We ran DFT-PBEsol on a Fe(Ti) center (6-fold site) in Ti4AlN3 MAX phase (12.5% Fe) (remark: doubtful: the moment doesn't fit the electron count, so bands are partly filled on this k-mesh) and found that its net spin moment of the cell is 3.598 μB and its largest spin moment on one atom is 3.125 μB.
When IrRu3Pt2Ni2Si8 (Cm) is calculated with DFT-PBEsol, the volume is 13.0 Å³ per atom.
We ran DFT-HSE06 on Ba2Sr3Pd (Immm) (remark: doubtful: it includes the strain energy of another functional's geometry) and found that its formation energy is -0.26 eV per atom.
We ran DFT-r2SCAN on La3Pd2Pt2Ga4 (Immm) and found that its volume is 21.4 Å³ per atom.